First-principles data

Formula; Space group; Case; Theory; Remark; Substitutional energy [eV]
Ge3 N8 Si3; P-6; substitutional C impurity at the N site (next to 3 Ge), 1 out of 16; PET-OMat-S+D3(BJ) (machine-learned potential); -; 2.67
Mo1 Se3 Te1 W1; P3m1; substitutional Bi impurity at the W site, 1 out of 4; rev-vdW-DF2; -; 3.94
In1 N6 Sc5; Cmmm; substitutional O impurity at the N site (site 3 of 4), 1 out of 12; DFT (PBEsol); doubtful; -2.90
Mg1 O6 Re1 Sr2; Fm-3m; substitutional S impurity at the O site, 1 out of 24; r2SCAN meta-GGA; doubtful: it includes the strain energy of another functional's geometry; 3.97
ZrTiTe4; P2/m; Hf substituting for Ti, 1 in 4; PBE+D3(BJ); -; -0.38
Ga1 N3 Sc2; Immm; substitutional C impurity at the N site (site 1 of 2), 1 out of 15; PW91; doubtful: it includes the strain energy of another functional's geometry; 3.81
face-centered cubic Ag; -; substitutional Mg, 1 out of 27; DFT (PBE); doubtful; -0.81
C2 Hf1 N2 Nb3; P-6m2; substitutional B impurity at the N site, 1 out of 8; MACE-MPA-0 (machine-learned potential); -; 1.29
demicheleite-(Br) (BiSBr); -; substitutional Hf impurity at the Bi site, 1 out of 8; MACE-MPA-0 (machine-learned potential); doubtful: it includes the strain energy of another functional's geometry; -2.20
WReO6; P4/mmm; V substituting for W, 1 in 4; DFT (PBEsol); doubtful; 0.96
Pd1 Pt1 Si1; I-4m2; substitutional Au impurity at the Pt site, (001)-oriented, in-plane biaxial strain of +3%, 1 of 8 sites doped; DFT (PBEsol); -; 1.07
monoclinic Ga2S3; -; substitutional Br impurity at the S site (site 3 of 3), 1 out of 18; r2SCAN meta-GGA; -; 1.34
HfTiS4; P3m1; In substituting for Ti, 1 in 4; DFT-LDA; doubtful: it includes the strain energy of another functional's geometry; 3.56
Ge1 Si7; Pm; substitutional In impurity at the Ge site (site 2 of 2), 1 out of 4; PET-OMat-S (machine-learned potential); -; 1.22
Al2 Pt3 Zn3; Pm; substitutional Sn impurity at the Al site (12-fold site), 1 out of 8; PET-OMAD-S (machine-learned potential); -; 1.65
InGa3Se3S; P3m1; As substituting for Se (site 1 of 3), 1 in 12; PBE+D3; doubtful: it includes the strain energy of another functional's geometry; 1.37